First-principles data

With DFT (r2SCAN), we obtain for a (001) slab of Bi1 Mn1 O3 in C2/c (BiO termination above O and, on the other side, O termination above Mn) an avg. surface energy γ<sub>s</sub> of 1.15 J/m² and a mean surface stress (f<sub>xx</sub> + f<sub>yy</sub>)/2 (tension positive) of 0.5 N/m.

Calculations on a (010) slab of Al1 Mo2 W1 in Ama2 (2 Al termination above WMo and, on the other side, WMo termination above 2 Mo) with DFT (r2SCAN) yield an avg. surface energy γ<sub>s</sub> of 3.12 J/m² and a mean surface stress (f<sub>xx</sub> + f<sub>yy</sub>)/2 (tension positive) of 3.7 N/m.